| crystal | symmetry | system | functional | remark | result |
|---|---|---|---|---|---|
| Al1 C1 Ta2 | P6_3/mmc | manganese-for-tantalum substitution (Mn_{Ta}) | PBEsol on r2SCAN geometries | - | magnetic moment of Mn 2.36 μB |
| Al1 N1 Ti2 | P6_3/mmc | manganese-for-aluminum substitution (Mn_{Al}) | PBEsol on r2SCAN geometries | - | magnetic moment of Mn 2.96 μB |
| ruthenium (Ru) | P6_3/mmc | Mn_Ru + C_i defect complex, 96-site supercell, 1.97 Å apart, sharing 4 host neighbours, C beside 5 Ru | r2SCAN meta-GGA | the functionals find different magnetic states | magnetic moment of Mn 3.01 μB; magnetic moment of C 0.04 μB |
| zirconium (Zr) | P6_3/mmc | vacancy-mediated migration of manganese, on Zr's site, paired with a vacancy of Zr | r2SCAN meta-GGA | - | magnetic moment of Mn (in the lowest state) 4.04 μB; relaxation volume (in the lowest state) -17.0 Å³; shortest Mn-Zr distance (in the lowest state) 3.07 Å |